## Mo2TcGe3Si3 in P212121
r2SCAN meta-GGA results
bulk modulus B_0: 189 GPa

## SnSi2S6 in Fdd2
r2SCAN+rVV10 results
bulk modulus B_0: 22 GPa

## Ba6OSe2F6 in P-31m
r2SCAN meta-GGA results
bulk modulus B_0: 47 GPa

## CaBe₈N₆ in C2/m, no. 12
r2SCAN meta-GGA results
bulk modulus B_0: 192 GPa